| Compound | Space group | System | Functional | Result |
|---|---|---|---|---|
| Pt2Al | Pmma, orthorhombic | +3% equibiaxial strain in (001), other strain components zero | TASK | density of states within about 0.4 eV of the Fermi energy 0.240 states/eV per atom |
| Sb2Ga2NAs3 | P3m1, trigonal | - | SevenNet-0 (machine-learned potential) | ΔHf 0.12 eV/atom |